{"formula": "V2Ni6Ru", "sg": "C2/m", "case": "99Ru Mössbauer spectrum", "xc": "r2SCAN", "Ru isomer shift relative to Ru metal [mm/s]": 0.13, "Mössbauer quadrupole coupling of ruthenium [mm/s]": -0.81, "Vzz at the Ru nucleus [×10²¹ V/m²]": -10.4, "Ru quadrupolar asymmetry parameter ηQ": 0.05}
{"formula": "Ti2Te", "sg": "Cmcm", "xc": "r2SCAN", "real part ε1 of the complex permittivity for 633 nm light": 1.2, "imaginary part of the dielectric constant at a wavelength of 633 nm": 21}
{"formula": "Sc2Pt2Ag", "sg": "P4/mbm", "xc": "r2SCAN", "mean atomic volume [Å³ per atom]": 18.5}
{"formula": "Sc2ZrRu5B2", "sg": "P4/mbm", "xc": "r2SCAN", "number of 3d electrons per scandium atom in filled states": 1.7, "EF-referenced center of mass of the occupied Sc 3d partial DOS [eV]": -1.97, "number of 4d electrons per zirconium atom in filled states": 3.0, "EF-referenced center of mass of the occupied Zr 4d partial DOS [eV]": -2.37, "number of 4d electrons per ruthenium atom in filled states": 7.4, "EF-referenced center of mass of the occupied Ru 4d partial DOS [eV]": -2.30}
{"formula": "La7Pt5In6Ge3", "sg": "P-6", "xc": "r2SCAN", "rigidity modulus [GPa]": 33.7, "Young's modulus E [GPa]": 89.1, "Poisson coefficient": 0.32, "D_calc [g/cm3]": 9.17, "bulk modulus under hydrostatic loading [GPa]": 82.5, "universal anisotropy factor AU": 0.39}
{"formula": "HfCuSi", "sg": "P4/nmm", "xc": "r2SCAN", "C11 [GPa]": 273, "C12 [GPa]": 108, "C13 [GPa]": 103, "C33 [GPa]": 290, "C44 [GPa]": 103, "C66 [GPa]": 140}
{"formula": "Ti3Mn5P4", "sg": "Pm", "xc": "r2SCAN", "g(EF) [per eV per atom]": 0.51}
{"formula": "Fe2V3P6O24Te", "sg": "P1", "xc": "HSE06", "calculated E_gap [eV]": 1.81}
{"formula": "CeCrF5", "sg": "C2/c", "xc": "r2SCAN+U", "effective mass of electrons [m_e]": 14.00}
{"formula": "SrAg2GaAl", "sg": "P4/nmm", "xc": "r2SCAN", "ratio of absorption cross-section to particle volume for a small sphere suspended in water at wavelengths of 400 to 700 nm [μm²/μm³]": 32, "ratio of absorption cross-section to particle volume for a small sphere suspended in water at wavelengths of 700 to 1350 nm [μm²/μm³]": 3.2}
{"formula": "C8H8N4O2", "sg": "P-1", "xc": "r2SCAN", "r2SCAN band gap without spin-orbit coupling [eV]": 3.03}
{"formula": "Mg3PtAl3Ge2", "sg": "P-62m", "xc": "r2SCAN", "bulk modulus K [GPa]": 89}